DFT results

At the DFT (PBEsol) level, V2FeCo in P4/mmm (on the lattice of Ti2FeCo) shows an orbital moment of the most magnetic element of 0.047 μB.

At the HSE06 hybrid DFT level, orthorhombic Pb2S3Sn in No. 59 shows a volume of 27 Å³/atom.

At the HSE06+D3 level, 2H beta-gallium monoselenide (uniaxial strain ∥ [11-20]: +1%) shows a mean transverse strain of -0.345 %.

At the PET-OMat-S (machine-learned potential) level, tetragonal AlMg4Pt3 in No. 123 shows an elastic constant C44 of 65.91 GPa, a Poisson's ratio (Hill average) of 0.295, a longitudinal speed of sound in a polycrystal of 4.355 km/s, a transverse speed of sound in a polycrystal of 2.347 km/s and an elastic Debye temperature of 306.4 K.

According to EAM (force field), cubic AlPt7 in No. 225 (uniaxial strain ∥ [111]: +1%) has a volume of 15 Å³/atom.

At the MACE-MPA-0 (machine-learned potential) level, trigonal Hf3O2Te2Zr in No. 156 shows an elastic constant C44 of 64.28 GPa, a Poisson's ratio (Hill average) of 0.333, a longitudinal speed of sound in a polycrystal of 4.324 km/s, a transverse speed of sound in a polycrystal of 2.164 km/s and an elastic Debye temperature of 276.4 K.

According to rev-vdW-DF2, orthorhombic elemental sulfur in No. 58 has a mean electron effective mass of 0.60 m_e.

At the DFT (PBEsol) level, orthorhombic Nb3Si2Zr in No. 42 (+2% (010) biaxial strain) shows a density of states within about 0.2 eV of the Fermi level of 0.689 states/eV per atom, an energy relative to the unstrained cell of 13.85 meV/atom and a mean in-plane stress, positive in tension of 6.683 GPa.

According to DFT-LDA, tetragonal Ru4SnZn3 in No. 139 has a volume of 14 Å³/atom.

According to HISS, Au5NiBi in P4/mmm (remark: without LO-TO splitting) has a highest zone-center phonon frequency of 159 cm-1.

At the DFT (PBEsol) level, rhombohedral Ga3O7V in No. 160 (remark: doubtful) shows a mean electron effective mass of 4.90 m_e.

According to PET-OMat-S (machine-learned potential), Pd5Au in P4/mmm has a formation energy of 0.0 eV/atom.

At the MACE-MPA-0 (machine-learned potential) level, MoPt2Al4 in R-3m shows a volume of 16 Å³/atom.

At the r2SCAN meta-GGA level, triclinic Al4As2Bi in No. 1 shows a density of states within about 0.4 eV of the Fermi level of 0.210 states/eV per atom.

At the DFT-LDA level, 6H-carborundum shows a mean electron effective mass of 0.50 m_e. As measured, it has an electron mass of 0.61 m_e (6H).

At the MACE-MPA-0 (machine-learned potential) level, monoclinic BiCu2InSn in No. 12 shows a formation energy of 0.1 eV/atom.